{"formula": "α-Al2O3", "sg": "R-3c, no. 167", "case": "substitutional phosphorus on the aluminum site (P_Al), charge +2", "xc": "r2SCAN", "Bader charge of O (mean over 3 atoms 1.7 Å from the defect's centre) [e]": -1.60, "Bader charge of O (mean over 3 atoms 1.8 Å from the defect's centre) [e]": -1.60, "Bader charge of Al (one atom 2.7 Å from the defect's centre) [e]": 2.51, "Bader charge of Al (mean over 3 atoms 2.8 Å from the defect's centre) [e]": 2.51, "Bader charge of O (mean over 3 atoms 3.2 Å from the defect's centre) [e]": -1.67, "Bader charge of Al (mean over 3 atoms 3.3 Å from the defect's centre) [e]": 2.51}
{"formula": "clean (110) surface of RuAl", "case": "F atom (bonded to Al of the surface) of reacted XeF2 (split into Xe (on Ru), F (on Al) and F (on Al and Ru)), coverage 1.00 per nm²", "xc": "PBEsol ΔSCF on r2SCAN+rVV10 geometries", "remark": "its lab check passed, but had no case like this; other products may be lower", "core-level F 1s binding energy (from the Fermi level, calibrated to one measured line) [eV]": 684.14}